Calculated properties

## K2ReI4Cl2 in I4/mmm
DFT-PBE results
remark: doubtful: the cell and its end members may not have kept one structure
enthalpy of mixing ΔH_mix from the Fm-3m end members K2ReI6 and K2ReCl6: 7.950 meV atom⁻¹